First-principles data

Within r2SCAN with HSE06 band edges, a nitrogen vacancy defect in Hf2N2S (space group P-3m1) (remark: further charges may be stable) is found to have a number of singly occupied orbitals in the +3 charge state of 0.00, a number of singly occupied orbitals in the +2 charge state of 1 and a number of singly occupied orbitals in the +1 charge state of 0.00.
Within r²SCAN, a random solid solution of BaTi0.905Sn0.095O3 (space group Pm-3m) (remark: The cell didn't keep the structure that is given, since the atoms of one kind of site moved 0.12 Å together, so its values are those of a distorted form) is found to have an average Ti–O bond length of 2.01 Å and an average Sn–O bond length of 2.07 Å.
Within HSE06, the (110) facet of Cu2Ga2TeSe3 (space group C2) (top layer Cu, then Se, from the bulk band edges) is found to have a conduction band minimum below the vacuum level of 4.03 eV.
Within HSE06, an oxygen vacancy defect in Ge(SeO3)2 (space group P21/c) (4e site (0.28, 0.16, 0.98)) (remark: further charges may be stable) is found to have an E(2+/+) - E_VBM of 1.77 eV, an E_CBM - E(2+/+) of 4.06 eV, an E(+/0) - E_VBM of 2.58 eV, an E_CBM - E(+/0) of 3.25 eV, an E(0/2-) - E_VBM of 4.67 eV and an E_CBM - E(0/2-) of 1.16 eV.
Within r²SCAN, the (010) surface of Sr2PdAuIn4 (space group Amm2) (ending in Sr2PdAuIn4 over Sr2PdAuIn4) is found to have a vacuum work function of 3.58 eV.
A native zirconium interstitial in m-ZrO2 (growth conditions most conducive to defect formation) was studied in r2SCAN with HSE06 band edges (remark: further charges may be stable), where its energy of formation for net charge +4 with the electron chemical potential at the VBM equals -10.30 eV, its energy of formation for net charge +3 with the electron chemical potential at the VBM equals -7.44 eV, its energy of formation for net charge +2 with the electron chemical potential at the VBM equals -3.90 eV, its energy of formation for net charge +1 with the electron chemical potential at the VBM equals 0.02 eV and its energy of formation for net charge 0 with the electron chemical potential at the VBM equals 4.33 eV.
Within r2SCAN+rVV10 with HSE06 band edges, a mercury-on-cadmium antisite defect in MgHgCd2Se4 (space group I-42m) (growth conditions most conducive to defect formation) is found to have a formation energy (E_F = E_g/2) of 0.08 eV.
Within DD-RSH-CAM, an interstitial tungsten atom in Dy2O3 (space group Ia-3) (remark: further charges may be stable) is found to have a zero-phonon line for electron capture in charge state +4 of 4.00 eV, a d_FC (electron capture, initial charge state +4) of 1.21 eV, an average vibrational quantum for electron capture by a centre of charge +4 of 62 meV, a HR factor S, lower limit (e⁻ capture, charge state +4) of 19.3, a classical electron capture barrier for charge state +4 of 1.62 eV and a photoluminescence peak energy for radiative recombination of a conduction-band electron with the defect in charge state +4 of 2.79 eV.
C7H11MnN2O4P (space group P21) was studied in r2SCAN+rVV10, where its layer thickness d (between outermost atomic centres) equals 12.00 Å, its layer strain upon isolation from the bulk equals -1.0 %, its bulk interlayer spacing equals 9.32 Å and its distance of closest approach between atoms of different layers equals 2.14 Å.
The (31-1) facet of Ba2Sn3O8 (space group C2/m) (top layer O, then O and Sn, from the bulk band edges) was studied in r²SCAN, where its conduction band minimum below the vacuum level equals 3.30 eV.
The (101) facet of chalcopyrite MgSiP2 (top layer a half layer of P, then Mg) was studied in r²SCAN, where its averaged surface energy E_surf equals 1.08 J/m², its filled surface-state level above E_v equals 0.61 eV and its mean tensile surface stress averaged over in-plane directions equals 1.7 N/m.
The (001) facet of Mg2AgSn (space group P4/mmm) (top layer Sn, then Mg and, on the other side, top layer Mg, then Ag) was studied in r²SCAN, where its averaged surface energy E_surf equals 0.57 J/m² and its mean tensile surface stress averaged over in-plane directions equals 0.3 N/m.
A cadmium vacancy defect in Cd4BeS5 (space group I-4) was studied in HSE06 (remark: further charges may be stable), where its E(4+/2+) - E_VBM equals 0.15 eV, its E_CBM - E(4+/2+) equals 2.44 eV, its E(2+/0) - E_VBM equals 0.82 eV, its E_CBM - E(2+/0) equals 1.77 eV, its E(0/2-) - E_VBM equals 1.22 eV and its E_CBM - E(0/2-) equals 1.38 eV.
A thulium dopant on a silver site in β-AgVO3 (space group Cm) (2a position, fractional coordinates 0.3, 0, 0.91, equilibrated with the crystal's decomposition phases) was studied in r2SCAN with HSE06 band edges (remark: further charges may be stable), where its formation energy (E_F = E_g/2) equals 1.27 eV.
Within HSE06, C10H8CdN6S2 (space group Cmce) is found to have a calculated monolayer band gap of 3.08 eV.
Interstitial O in SrIn2O4 (space group Pnma) (in the growth that favours it most) was studied in r2SCAN with HSE06 band edges, where its energy of formation for net charge +2 with the electron chemical potential at the VBM equals 1.18 eV, its energy of formation for net charge +1 with the electron chemical potential at the VBM equals 1.81 eV, its energy of formation for net charge 0 with the electron chemical potential at the VBM equals 2.71 eV, its energy of formation for net charge -1 with the electron chemical potential at the VBM equals 5.65 eV and its energy of formation for net charge -2 with the electron chemical potential at the VBM equals 8.63 eV.